formula & space group & method & electrons per atom (filled shells, N 2p) & band centre from the valence band top (filled shells, N 2p) [eV] & electrons per atom (filled shells, H 1s) & band centre from the valence band top (filled shells, H 1s) [eV] & electrons per atom (filled shells, Cl 3p) & band centre from the valence band top (filled shells, Cl 3p) [eV] \\
\hline
triclinic C$_{14}$H$_{18}$Cl$_{2}$N$_{6}$O$_{6}$Pd & P$\bar{1}$, No. 2 & r2SCAN+rVV10 & 3.1 & -5.42 & 0.7 & -6.03 & 5.5 & -1.75 \\